First-principles data

Q: What does r²SCAN ΔSCF on r²SCAN+rVV10 geometries give for a Cl atom (in Cl5Si2; bonded to Si; one of 5 alike) of the adsorbed product of the step O-H* + Si2Cl6 → O-Si(SiCl3)Cl2* + HCl (SiCl3 = trichlorosilyl) on alpha-quartz SiO$_{2}$(0001) bearing 9.7 geminal silanol groups per square nanometer (surface coverage 0.70 nm⁻²) (remark: its lab check passed, but had no case like this; the product may have lower forms)?
A: The core-level Cl 2p3/2 binding energy (from the vacuum level of the adsorbate-free surface, calibrated to one measured line) is 205.96 eV.

Task: estimate the r²SCAN ΔSCF on r²SCAN+rVV10 geometries result for a Cl atom (bonded to Ti, and to Zr of the surface; one of 3 alike) of intact adsorbed TiCl4 on pristine monoclinic ZrO$_{2}$($\bar{1}$11) (surface coverage 0.75 nm⁻²) (remark: its lab check passed, but had no case like this).
Answer: core-level Cl 2p3/2 binding energy (from the vacuum level of the adsorbate-free surface, calibrated to one measured line) 204.03 eV